Simulation summary

Formula  Case  Method  Remark  Shortest Hf-O bond distance [Å]  Maximum Hf–O bond length [Å]  Interatomic distance of the Hf-N bond (substrate to adsorbate) [Å]
hydroxyl-terminated monoclinic HfO2 (-111) (terminal OH: 2.3 nm⁻², bridging OH: 2.3 nm⁻², H2O: 2.3 nm⁻²)  surface Hf atom (bonded to 6 O, and to N of the adsorbate; 1.9 Å below the adsorbate-free surface's top heavy atom) beside the adsorbed product of the step O-H* + SiH(NMe2)3 → O-SiH(NMe2)2* + HNMe2, adsorption density 0.76 nm⁻²  r2SCAN+rVV10  the product may have lower forms  2.07  2.19  2.45